Calculated properties

With r2SCAN+rVV10//rev-vdW-DF2, we obtain for the reaction cyclo[C(CH(CH3)2)CHCHC(CH3)(O)CHCH]* → cymene* + O* on Ru(10-11) (cymene: p-cymene) (remark: not checked against measurements) a reaction energy with each species adsorbed separately of -1.24 eV.

With r2SCAN+rVV10//rev-vdW-DF2, we obtain for CH3C(C)NCHCHN* → CH3CC* + NCHCHN* on Al/Ni-terminated NiAl(110) (remark: not checked against measurements) a reaction energy with each species adsorbed separately of 0.12 eV.

With rev-vdW-DF2, we obtain for the reaction Mo((CH3)3CN)2(N(CH3)2)2* → Mo((CH3)3CN)2(CH3NCH2)(N(CH3)2)* + H* on Si-terminated tetragonal MoSi2(112) (remark: this method puts whole depositions too far uphill) a reaction energy with each species adsorbed separately of 0.04 eV.

Calculations on the reaction Hf(MeCp)2Me(OMe) → C14H19HfO* + H* (by C-H scission; Hf(MeCp)2Me(OMe) = methoxo(methyl)bis(methylcyclopentadienyl)hafnium) at a full inhibitor layer of acetylacetone (enol) (bound by Hacac → C5H7O2* + ½ H2; 2.7 per nm²) on bare W(110) (1.48 nm² cell) with optB88-vdW//r2SCAN+rVV10 (remark: not checked against measurements) yield a reaction energy from the separated reactants to the adsorbed products of 0.25 eV.

With optB88-vdW//rev-vdW-DF2, we obtain for the reaction Pt(MeCp)(CH3)2* → Pt(CH3)2* + (MeCp)* on Si-terminated PtSi(011) (axes b < a < c) (remark: this method puts whole depositions too far uphill; a pose with a barely broken bond is lower) a reaction energy with each species adsorbed separately of -0.54 eV.

Calculations on SiOC(CH3)(CHC(CH3)(O))* → acac* + Si* on the Co(0001) surface (acac: acetylacetonate) with optB88-vdW//rev-vdW-DF2 (remark: not checked against measurements) yield a reaction energy with each species adsorbed separately of 0.11 eV.

Calculations on the decomposition of adsorbed Mo(N(CH3)2)(NH) to adsorbed Mo(NH) and N(CH3)2 on the (001) surface of β-Mo2N terminated by molybdenum and nitrogen with rev-vdW-DF2 (remark: this method puts whole depositions too far uphill; the program warned about an electronic state) yield a reaction energy with each species adsorbed separately of 1.16 eV.

With rev-vdW-DF2, we obtain for Ti(NH)Br(ads) → Ti(NH)(ads) + Br(ads) on TiN(100) with mixed N/Ti termination (remark: this method puts whole depositions too far uphill) a reaction energy with each species adsorbed separately of 1.39 eV.

Calculations on the reaction Ru(CH3C(O)CC(CH3)O)(acac)(CO)2* → Ru(acac)(CO)2* + CH3C(O)CC(CH3)O* on Ru/Si-terminated CsCl-type RuSi(110) (acac: acetylacetonate) with optB88-vdW//rev-vdW-DF2 (remark: this method puts whole depositions too far uphill) yield a reaction energy with each species adsorbed separately of -1.00 eV.

With optB88-vdW//rev-vdW-DF2, we obtain for the reaction BHOC(CF3)(CHC(CF3)(O))* → hfac* + BH* on Rh(111) (hfac: hexafluoroacetylacetonate) (remark: not checked against measurements) a reaction energy with each species adsorbed separately of 0.63 eV.

Calculations on the reaction BO* → B* + O* on Al-terminated θ-CuAl2(001) with optB88-vdW//rev-vdW-DF2 (remark: not checked against measurements) yield a reaction energy with each species adsorbed separately of -0.74 eV.

Calculations on the reaction Ta(CH3)3(NH2)Cl2* + H* → Ta(CH3)2(NH2)Cl2* + CH4* on N-terminated ε-TaN(10-11) with RPBE//rev-vdW-DF2 (remark: this method puts whole depositions too far uphill; a bond is so stretched that an adsorbate may be little more than its pieces; a pose with a barely broken bond is lower) yield a reaction energy with each species adsorbed separately of -2.08 eV.